Calculated properties

Calculations on GeSi2O6 (C2) ([100] axis strained by +2.4%, remaining dimensions unchanged) with rigid-ion Morse (force field) yield an energy relative to the unstrained cell of 1.828 meV/atom and a uniaxial stress, positive in tension of 1.837 GPa.

Calculations on LiNi2AlO4 (P4/nmm) with PBE+U yield a magnetic moment of 0.00 μB/atom.

Calculations on TiTa2Nb3N6 (P3m1) with r²SCAN yield a lattice constant a of 2.941 Å, a lattice constant c of 17.09 Å, a density of 10.02 g/cm³, a mean distance to the nearest neighbour of 2.210 Å, a shortest distance from Ta to its first shell of neighbours of 2.199 Å and a longest distance from Ta to its first shell of neighbours of 2.230 Å.

Calculations on In4SbBi3 (Pmma) (Pmma order with 25% unlike pairs) with PBE yield a density of 8.166 g/cm³, a mean distance to the nearest neighbour of 3.097 Å, a lattice constant a of 7.023 Å, a lattice constant b of 7.026 Å and a lattice constant c of 9.958 Å.

With LDA, we obtain for W3MoS7Se (P3m1) a calculated smallest direct gap of 1.147 eV.

Calculations on Ba2ZrTiO6 (Amm2) ([100] axis strained by +1%, remaining dimensions unchanged) with PET-MAD-S 1.6 (machine-learned potential) yield an energy relative to the unstrained cell of 1.186 meV/atom and a uniaxial stress, positive in tension of 2.697 GPa.

Calculations on Pb9Si (R3m) with PET-OMAD-S (machine-learned potential) yield an elastic constant C44 of 8.85 GPa.

Experimentally, SnO2 (P42/mnm) has a band gap of 3.6 eV (bulk). Calculations on SnO2 (P6322) with SCAN yield a calculated smallest direct gap of 2.703 eV.